With r²SCAN, we obtain for SmCuCd (P-62m) (remark: 4f levels left out) a theoretical band gap of 0.00 eV.
With r2SCAN+U, we obtain for monoclinic Rb₂La₂PuO₆ (C2/m) an electrons per atom (filled shells, Pu 6d) of 1.4, a band centre from the valence band top (filled shells, Pu 6d) of -2.87 eV, an electrons per atom (filled shells, Pu 5f) of 4.8, a band centre from the valence band top (filled shells, Pu 5f) of -1.08 eV, an electrons per atom (filled shells, O 2p) of 4.8 and a band centre from the valence band top (filled shells, O 2p) of -2.20 eV.
Calculations on Tb2ReC2 (Pnma) with r²SCAN yield a mean interband ε2 from 800 to 2500 nm of 20.
With r²SCAN, we obtain for tetragonal Ti₂Pt₉Au (P4/mmm) a shear modulus of 85.6 GPa, a Young's modulus of 230 GPa, a Poisson ratio of 0.34, a density of 18.5 g/cm³, a hydrostatic bulk modulus of 245 GPa and a universal anisotropy index of 0.26.